DFT results

pseudomorphic V on monolayer WS2, 3 monolayers
functional: r2SCAN+rVV10
Φ: 3.40 eV
closest film–substrate contact to S, first film layer: 2.35 angstrom
Bader charge q per atom, first atomic layer: 0.62 e
top-layer spin magnetic moment per atom (Hirshfeld, absolute value): 2.20 μ_B
surface d-band center vs. E_F, top layer: 0.89 eV

initially bare Al(100), after adsorbing 12.6 F per nm², 1.27 nm² cell
functional: r2SCAN+rVV10
remark: a rebuilt layer, which a real surface needn't reach; this method missed its lab check on level shifts
Φ: 4.11 eV
change in surface work function compared with the surface before modification: -0.31 eV

TiSi2 (space group Fddd), free-standing 0.56 nm diameter [001] nanowire, with a the shortest axis and c the longest, 15 atoms per repeat, as Ti5Si10
functional: DFT-r2SCAN
remark: this method missed its lab check on elements' work functions; partly reconstructed from the ideal cut; magnetic here, unlike the bulk, perhaps spuriously; counted from a Fermi level inside its gap
work function Φ: 4.23 eV

initially bare Ni(100), after adsorbing 4.2 S per nm², 0.96 nm² cell
functional: RPBE//r2SCAN+rVV10
remark: its electronic state is in doubt; r2SCAN+rVV10 missed its lab check on level shifts
Φ: 5.05 eV
change in surface work function compared with the surface before modification: 0.27 eV

NH-covered Si-terminated Mo5Si3(110), 1.01 nm² cell
functional: rev-vdW-DF2
remark: the surface itself rearranges; at best metastable in rev-vdW-DF2; lies above a mixture of thinner and denser layers in rev-vdW-DF2
surface work function at 17.9 adsorbates/nm²: 4.31 eV
q_Bader per adsorbate (average, 17.9 nm⁻²): -1.32 e

IrAl (space group Pm-3m), free-standing 1.21 nm diameter [110] nanowire, 36 atoms per repeat, as Al18Ir18
functional: DFT-r2SCAN
remark: this method missed its lab check on elements' work functions; magnetic here, unlike the bulk, perhaps spuriously
work function Φ: 4.54 eV

bare W(110), full inhibitor layer of pyrrole (bound by pyrrole → C4H4N* + ½ H2), 1.48 nm² cell, 4.7 molecules per nm²
functional: r2SCAN+rVV10
remark: the full layer is unfavourable at 200 °C and 100 Pa
Φ: 3.49 eV

CH3/MoSi2(110) adlayer (tetragonal, Mo/Si-terminated substrate), 1.25 nm² cell
functional: rev-vdW-DF2
remark: lies above a mixture of thinner and denser layers in rev-vdW-DF2
surface work function at 3.2 adsorbates/nm²: 4.96 eV
q_Bader per adsorbate (average, 3.2 nm⁻²): -0.38 e

pseudomorphic Au on Os(0001), 2 monolayers
functional: r2SCAN+rVV10
Φ: 5.39 eV
closest film–substrate contact to Os, first film layer: 2.90 angstrom
Bader charge q per atom, first atomic layer: -0.07 e
top-layer spin magnetic moment per atom (Hirshfeld, absolute value): 0.00 μ_B
surface d-band center vs. E_F, top layer: -3.85 eV

Si-terminated PtSi(011) bearing a NO adlayer (axes b < a < c), 1.58 nm² cell
functional: rev-vdW-DF2
surface work function at 5.1 adsorbates/nm²: 6.54 eV
q_Bader per adsorbate (average, 5.1 nm⁻²): -1.71 e

bare Cu(111), full inhibitor layer of trimethylamine (bound by NMe3 → C3H8N* + ½ H2), 1.48 nm² cell, 2.7 molecules per nm²
functional: r2SCAN+rVV10
remark: the full layer is unfavourable at 200 °C and 100 Pa; this layer may not form
Φ: 2.96 eV

CHC adlayer on the Mo/N-terminated β-Mo2N(001) surface, 1.08 nm² cell
functional: rev-vdW-DF2
surface work function at 0.9 adsorbates/nm²: 4.18 eV
q_Bader per adsorbate (average, 0.9 nm⁻²): -1.09 e
surface work function at 1.9 adsorbates/nm²: 4.18 eV
q_Bader per adsorbate (average, 1.9 nm⁻²): -1.10 e
surface work function at 3.7 adsorbates/nm²: 4.09 eV
q_Bader per adsorbate (average, 3.7 nm⁻²): -1.19 e

I adlayer on the mixed Si/Ti-terminated Ti5Si3(0001) surface, 1.44 nm² cell
functional: rev-vdW-DF2
remark: the program warned about an electronic state
surface work function at 5.6 adsorbates/nm²: 5.28 eV
q_Bader per adsorbate (average, 5.6 nm⁻²): -0.44 e
surface work function at 6.9 adsorbates/nm²: 5.25 eV
q_Bader per adsorbate (average, 6.9 nm⁻²): -0.39 e

bare Mo(110), inhibitor layer of acetylacetone (enol) (bound by Hacac → C5H7O2* + ½ H2), 1.54 nm² cell, 0.7 molecules per nm²
functional: r2SCAN+rVV10
remark: this form may be reached only by further steps
Φ: 4.31 eV

CuAl2 (space group I4/mcm, No. 140), free-standing [100] NW (diameter 0.6 nm), 12 atoms per repeat, as Al8Cu4
functional: DFT-r2SCAN
remark: this method missed its lab check on elements' work functions; partly reconstructed from the ideal cut
work function Φ: 4.18 eV

pristine (100) surface of TiN, inhibitor layer of acetic acid (bound by AcOH → C2H3O2* + ½ H2), 1.78 nm² cell, 0.6 molecules per nm²
functional: r2SCAN+rVV10
Φ: 2.84 eV

an adlayer of atomic O on Ru(10-15), 1.35 nm² cell
functional: rev-vdW-DF2
surface work function at 14.8 adsorbates/nm²: 6.89 eV
q_Bader per adsorbate (average, 14.8 nm⁻²): -0.73 e
surface work function at 17.7 adsorbates/nm²: 7.48 eV
q_Bader per adsorbate (average, 17.7 nm⁻²): -0.73 e

pseudomorphic Ni on graphene, 1 monolayer
functional: r2SCAN+rVV10
Φ: 4.63 eV
closest film–substrate contact to C, first film layer: 3.25 angstrom
Bader charge q per atom, first atomic layer: 0.01 e
top-layer spin magnetic moment per atom (Hirshfeld, absolute value): 0.94 μ_B
surface d-band center vs. E_F, top layer: -1.83 eV

Re grown pseudomorphically on the clean TiC(100) surface, 3 monolayers
functional: r2SCAN+rVV10
Φ: 4.46 eV
closest film–substrate contact to C, first film layer: 1.99 angstrom
Bader charge q per atom, first atomic layer: 0.05 e
top-layer spin magnetic moment per atom (Hirshfeld, absolute value): 0.00 μ_B
surface d-band center vs. E_F, top layer: -0.83 eV

initially bare CoSi2(111), ending in a Si-Co-Si trilayer, after adsorbing 12.8 H per nm², 1.10 nm² cell
functional: RPBE//r2SCAN+rVV10
Φ: 4.57 eV
change in surface work function compared with the surface before modification: -0.48 eV

pseudomorphic Pt film on Ta(100), 3 monolayers
functional: r2SCAN+rVV10
Φ: 5.37 eV
closest film–substrate contact to Ta, first film layer: 2.66 angstrom
Bader charge q per atom, first atomic layer: -0.92 e
top-layer spin magnetic moment per atom (Hirshfeld, absolute value): 0.00 μ_B
surface d-band center vs. E_F, top layer: -2.19 eV

Mg grown pseudomorphically on the clean TiN(100) surface, 2 monolayers
functional: r2SCAN+rVV10
Φ: 3.48 eV
closest film–substrate contact to N, first film layer: 2.16 angstrom
top-layer spin magnetic moment per atom (Hirshfeld, absolute value): 0.00 μ_B

IrSi(011) (axes b < a < c), Si-terminated, with an atomic F adlayer, 1.57 nm² cell
functional: rev-vdW-DF2
remark: the surface itself rearranges; may be far too high, as forms that rebuild the surface were set aside
surface work function at 7.6 adsorbates/nm²: 6.93 eV
q_Bader per adsorbate (average, 7.6 nm⁻²): -0.84 e

pseudomorphic Pt film on Al(111), 1 monolayer
functional: r2SCAN+rVV10
Φ: 4.91 eV
closest film–substrate contact to Al, first film layer: 2.51 angstrom
top-layer spin magnetic moment per atom (Hirshfeld, absolute value): 0.00 μ_B
surface d-band center vs. E_F, top layer: -3.06 eV

Rh grown pseudomorphically on the clean TiN(100) surface, 1 monolayer
functional: r2SCAN+rVV10
Φ: 4.24 eV
closest film–substrate contact to N, first film layer: 1.96 angstrom
Bader charge q per atom, first atomic layer: -0.25 e
top-layer spin magnetic moment per atom (Hirshfeld, absolute value): 0.00 μ_B
surface d-band center vs. E_F, top layer: -1.73 eV

pseudomorphic Ti on Zr(0001), 3 monolayers
functional: r2SCAN+rVV10
remark: the slab's magnetism may be an artefact
Φ: 3.79 eV
closest film–substrate contact to Zr, first film layer: 2.99 angstrom
top-layer spin magnetic moment per atom (Hirshfeld, absolute value): 2.03 μ_B
surface d-band center vs. E_F, top layer: 1.34 eV

Nb (space group Im-3m, No. 229), free-standing [111] NW (diameter 1.24 nm), 19 atoms per repeat
functional: DFT-r2SCAN
remark: this method missed its lab check on elements' work functions; magnetic here, unlike the bulk, perhaps spuriously
work function Φ: 4.10 eV

pseudomorphic Hf on V(100), 1 monolayer
functional: r2SCAN+rVV10
remark: the slab's magnetism may be an artefact
Φ: 4.22 eV
closest film–substrate contact to V, first film layer: 2.76 angstrom
Bader charge q per atom, first atomic layer: 0.06 e
top-layer spin magnetic moment per atom (Hirshfeld, absolute value): 0.50 μ_B
surface d-band center vs. E_F, top layer: 1.69 eV

one Sr atom on free-standing graphene with a six-atom hole (one ring) whose 6 rim atoms each carry one H, where it lands, in a periodic sheet of 72 atoms
functional: r2SCAN+rVV10
Φ (atom side): 3.11 eV

CH-covered Al-terminated Al3Ti(110), 1.4 nm² cell
functional: rev-vdW-DF2
remark: the surface itself rearranges; at best metastable in rev-vdW-DF2; may be far too high, as forms that rebuild the surface were set aside
surface work function at 9.3 adsorbates/nm²: 3.79 eV

single Y atom on freestanding 1H-TaS2 monolayer with an S divacancy formed by removing the top and bottom S atoms of one column, where it lands, in a periodic sheet of 46 atoms
functional: rev-vdW-DF2
Φ (atom side): 4.94 eV

WSi2 (space group I4/mmm, No. 139), free-standing [110] NW (diameter 0.82 nm), 18 atoms per repeat, as W6Si12
functional: DFT-r2SCAN
remark: this method missed its lab check on elements' work functions; partly reconstructed from the ideal cut
work function Φ: 4.67 eV